DFT-HSE06 run on Co2PtNi3Al6 (P2/m), (100) surface, 6.1 Å film (remark: doubtful) finished: density of states within about 0.2 eV of the Fermi energy = 0.291 states/eV per atom, electron spin polarization in an energy window around E_F = 4.87 %
mBEEF run on ScAl2 (P6/mmm), (11-20) surface, 8.9 Å film finished: density of states within about 0.2 eV of the Fermi energy = 0.527 states/eV per atom
DFT-r2SCAN run on TaNiAl2, (110) film, about 8 Å thick (on the ordered crystal's own axes), with Ga for the outermost Al finished: density of states within about 0.2 eV of the Fermi energy = 0.494 states/eV per atom
DFT (LDA) run on HgCd2 (I4/mmm), (001) surface, 13.0 Å film (remark: doubtful) finished: density of states within about 0.2 eV of the Fermi energy = 0.465 states/eV per atom
DFT-r2SCAN run on rhombohedral ZnCo3(10-10) slab (R-3m), 6.5 Å thick film finished: density of states within about 0.2 eV of the Fermi energy = 0.639 states/eV per atom, electron spin polarization in an energy window around E_F = -55.80 %, maximum local spin moment = 2.090 Bohr magnetons
DFT-PBEsol run on monoclinic Zn2Ca3Ge4(010) slab (C2/m), 6.3 Å thick film finished: density of states within about 0.2 eV of the Fermi energy = 0.522 states/eV per atom
DFT-PBEsol run on cubic TaRb2Cl6(111) slab (Fm-3m), 17.2 Å thick film finished: density of states within about 0.2 eV of the Fermi energy = 1.040 states/eV per atom
optB86b-vdW run on tetragonal BiPd2Ca2(100) slab (P4/mbm), 11.6 Å thick film (remark: doubtful) finished: density of states within about 0.2 eV of the Fermi energy = 0.437 states/eV per atom
DFT (LDA) run on YNbSi (P4/nmm), (100) surface, 11.9 Å film finished: density of states within about 0.2 eV of the Fermi energy = 1.048 states/eV per atom
DFT-r2SCAN run on CrGe, (10-10) film, about 12 Å thick, with Sn for the outermost Ge (remark: doubtful) finished: density of states within about 0.2 eV of the Fermi energy = 0.679 states/eV per atom, electron spin polarization in an energy window around E_F = 14.05 %, maximum local spin moment = 2.401 Bohr magnetons
DFT-PBEsol run on monoclinic ordered NiGe0.5Si0.5(001) slab (P21/m), 11.3 Å thick film finished: density of states within about 0.2 eV of the Fermi energy = 0.429 states/eV per atom
MS-B86bl run on hexagonal Ir3V (P63/mmc) finished: density of states within about 0.2 eV of the Fermi energy = 0.375 states/eV per atom
DFT-HSE06 run on rhombohedral In3Te(11-20) slab (R-3m), 8.2 Å thick film finished: density of states within about 0.2 eV of the Fermi energy = 0.316 states/eV per atom
rMS-RPBEl run on hexagonal Ag5Se (P-62m) finished: density of states within about 0.2 eV of the Fermi energy = 0.149 states/eV per atom
DFT (LDA) run on rhombohedral Ti2GeN(11-20) slab (R-3m), 6.0 Å thick film finished: density of states within about 0.2 eV of the Fermi energy = 0.694 states/eV per atom
r²SCAN+D3(BJ) run on rhombohedral BiCaBa2O6 (R-3) finished: density of states within about 0.2 eV of the Fermi energy = 0.906 states/eV per atom